r²SCAN gives triclinic Nb3VAu2 (space group P1, no. 1) a volume of 16.9 Å³/atom.

HSE06+D3 gives trigonal Ga4Al4Te3SeS4 (space group P3m1, no. 156) (-1.5% uniaxial strain along [11-20]) a lattice constant a of 7.575 Å, a lattice constant c of 8.364 Å, a density of 3.941 g/cm³, a mean distance to the nearest neighbour of 2.428 Å, a shortest distance from Te to its first shell of neighbours of 2.588 Å and a longest distance from Te to its first shell of neighbours of 2.609 Å.

LDA predicts that rhombohedral Si5CSn4 (space group R3m, no. 160) has a density of states within about 0.2 eV of the Fermi level of 0.079 states/eV per atom.

r²SCAN predicts that rhombohedral barium zirconate (space group R-3, no. 148) has a bulk modulus of 107 GPa.

vdW-DF-C09 gives trigonal MgCdZn4O6 (space group P3, no. 143) (+3% biaxial strain in the (0001) plane) a calculated smallest direct gap of 0.995 eV.

HSE gives HgPb2SnTe4 (space group P2/m) (remark: doubtful: it includes the strain energy of another functional's geometry) a formation energy of -0.29 eV/atom.

HSE06+D3 predicts that monoclinic SnGeS2Se2 (space group Cm, no. 8) has a volume of 23.3 Å³/atom.

GGA-PBEsol gives KInAs (space group C2/m) a density of 4.152 g/cm³, a mean distance to the nearest neighbour of 2.903 Å, a lattice constant a of 11.08 Å, a lattice constant b of 4.325 Å, a lattice constant c of 7.776 Å and a β of the conventional cell of 100.8 °.

HSE predicts that BaBi2Sc2S7 (space group R32) has a density of 3.300 g/cm³, a mean distance to the nearest neighbour of 2.503 Å, a lattice constant a of 6.888 Å, a lattice constant c of 31.95 Å and a mean distance from the S site to its 2 nearest neighbours of 2.467 Å.

r²SCAN predicts that triclinic Li7Ga (space group P-1, no. 2) has a volume of 17.9 Å³/atom.

r²SCAN gives Ba2HgSbBi (space group Cmc21) (-1.5% biaxial strain in the (001) plane) a longest distance from Ba to its first shell of neighbours of 3.562 Å and a strain normal to the (001) plane of 2.037 %.

r²SCAN gives cubic Pd6Ag2B (space group Fm-3m, no. 225) a bulk modulus of 159 GPa.

MACE-MPA-0 (machine-learned potential) predicts that triclinic BaSrSc4O8 (space group P1, no. 1) has a volume of 18.6 Å³/atom.

HSE06+BSE gives orthorhombic CdPbMg2O4 (space group Pmm2, no. 25) a median energy of the optical transitions of 5.286 eV.

OFR2 gives Fe2Pt2Pd5 (space group C2/m) (spins alternating (010) planes) (remark: doubtful: it includes the strain energy of another functional's geometry) an energy relative to the ferromagnetic start of 59.75 meV per Fe atom.

GGA-PBEsol predicts that tetragonal Pu2Rh2In (space group P4/mbm, no. 127) has a lattice constant a of 7.415 Å, a lattice constant c of 3.667 Å, a density of 13.32 g/cm³, a mean distance to the nearest neighbour of 2.780 Å, a shortest distance from Pu to its first shell of neighbours of 2.758 Å and a longest distance from Pu to its first shell of neighbours of 2.909 Å.